Computed values

Formula & Space group & System & Theory & Remark & Result \\
\hline
KNa2BiBr6 & R3 & Zn substituting for Na (site 2 of 2), 1 in 6 & HISS & - & computed largest gap near E$_F$ 2.525 eV; computed gap between the highest occupied and lowest unoccupied levels 1.295 eV; cell spin magnetic moment 1 μB; highest spin magnetic moment among all atomic sites 0.452 μB \\
(100)-oriented tetragonal TiPtNiZn surface & No. 119 & slab thickness = 3.8 Å & r2SCAN & - & average nearest-neighbor distance 2.494 Å; vertical distance between the film's topmost and bottommost nuclei 2.378 Å; minimum nearest-neighbour distance 2.418 Å \\
triclinic Al$_{21}$Si$_2$P$_{10}$As$_9$ & No. 1 & small pair separation & HSE06 & doubtful: it includes the strain energy of another functional's geometry & pair association energy (negative favors association) -1.101 eV \\
cubic Nb$_3$Sb$_2$Te$_5$ & No. 217 & - & r2SCAN & - & cell parameter a 9.894 Å \\
(010)-oriented monoclinic PbSnSTe surface & No. 8 & slab thickness = 6.4 Å & HSE06 & - & average nearest-neighbor distance 2.710 Å; vertical distance between the film's topmost and bottommost nuclei 4.495 Å; minimum nearest-neighbour distance 2.374 Å \\
(010)-oriented orthorhombic Y$_2$SSe$_2$ surface & No. 71 & slab thickness = 8.4 Å & mBEEF & - & ionization energy 5.80 eV \\
tetragonal LaTiSb$_2$ & No. 129 & - & HSE06 & - & computed bandgap 0.00 eV \\
(10-10)-oriented β-niobium subcarbide surface & - & slab thickness = 10.9 Å & r2SCAN+SOC & doubtful: it includes the strain energy of another functional's geometry & specific surface energy 3.09 J/m² \\
tetragonal Mg$_2$AgAlS$_4$ & No. 121 & - & LDA & - & hole eff. mass (directional harmonic avg.) 1.665 m_0 \\
triclinic Lu$_4$Hf$_3$O$_{12}$ & No. 2 & - & PBEsol & - & average volume per atom 12.5 Å³ per atom \\
(0001)-oriented Sm-type metallic lithium surface & - & slab thickness = 7.4 Å & HSE06 & - & electronic density of states near the Fermi level (within about 0.2 eV) 0.442 states/eV per atom \\
triclinic WSe$_6$ICl$_6$ & No. 2 & neutral selenium-site vacancy (VSe) (site 3 of 3), 28-atom cell, chemical potentials of the pure elements & r2SCAN & doubtful: it includes the strain energy of another functional's geometry & formation energy 0.32 eV \\